First-principles data

Compound, Space group, Theory, G_VRH [GPa], Aggregate Young's modulus Y (VRH) [GPa], Voigt-Reuss-Hill Poisson ratio ν_VRH
orthorhombic Nb2NiSi2, Immm, PET-OMat-S (machine-learned potential), 109.1, 274.7, 0.259